DFT results

Task: estimate the PBEsol result for the (010) surface plane of lithium cobalt gallium oxide LiCo2GaO4 (space group C2/m) (5.7 Å thick film).
Answer: calculated band gap 0.0 eV

Task: estimate the PBEsol result for the (11-20) surface plane of potassium thallium bromide KTlBr2 (space group P-3m1) (4.5 Å thick film).
Answer: calculated band gap 3.5 eV

Task: estimate the optB88-vdW result for a (110) film of BeNi (about 11 Å thick, with Ti for the outermost Be).
Answer: calculated band gap 0.0 eV

Task: estimate the WC result for Ca2F3Cl (11-20) (space group R3m) (3.9 Å thick film).
Answer: calculated band gap 5.9 eV

Task: estimate the r²SCAN result for the yttrium scandium indium nitride Y2Sc2In3N7 (space group Imm2).
Answer: calculated band gap 1.6 eV

Task: estimate the r²SCAN result for the (100) surface plane of ytterbium bismuth antimonide YbBiSb (space group Amm2) (11.4 Å thick film).
Answer: calculated band gap 0.0 eV

Q: What does GLLB-SC give for GeSiO4 (space group P2_1)?
A: The calculated band gap is 7.9 eV.

Task: estimate the PBE+D3 result for AlB3N2P2 (010) (space group Cm) (4.6 Å thick film).
Answer: calculated band gap 0.5 eV

Q: What does PBE+D3 give for the (11-20) surface of InGaAsSb (space group P3m1) (6.6 Å film)?
A: The calculated band gap is 0.5 eV.

Q: What does HSE06@PBE give for the cesium lead cadmium chloride Cs2PbCdCl6 (space group P4/mmm)?
A: The calculated band gap is 2.9 eV.

Task: estimate the PBEsol result for the titanium niobium carbide TiNb2C3 (space group Immm).
Answer: calculated band gap 0.0 eV

Q: What does HSE06@PBE give for Si (001) (8.2 Å film with H-terminated surfaces)?
A: The calculated band gap is 2.1 eV.
Experimentally, bulk Si (diamond structure, Fd-3m) has a band gap of 1.1 eV (0 K).

Q: What does PBE give for the (001) surface of ScAlO3 (space group C2/m) (11.5 Å film)?
A: The calculated band gap is 3.4 eV.

Q: What does PBEsol+D3(BJ) give for Zn4SnSiO8 (space group F-43m)?
A: The calculated band gap is 1.4 eV.

Q: What does PBE+D3 give for an atomically thin sheet of BiSbS3 (space group Cm) (1-layer)?
A: The calculated band gap is 1.2 eV.

Task: estimate the HSE06@PBE result for BaSnF4 (space group P4/nmm).
Answer: calculated band gap 4.5 eV